Simulation summary

When an O atom (bonded to 1 In and 2 Zn; 3.08 Å from the defect) at an O vacancy holding one H (charge -1; as H on metal; the missing O was bonded to 1 In, 2 Ga and 1 Zn; nearest metals Ga at 1.8 Å, In at 2.5 Å, Ga at 2.5 Å, Zn at 2.7 Å and Zn at 2.9 Å) in amorphous InGaZnO4 of low density (5.53 g/cm³) is calculated with r2SCAN (remark: such values missed their lab check; a learned potential made the glass; it may ionize in a larger cell; metals trap two of the electrons, and in HSE06 such forms are almost never as stable as charge +1; includes a lasting rearrangement of the glass), the quadrupole coupling C_Q of ¹⁷O is 5.53 MHz and the field-gradient asymmetry η is 0.18.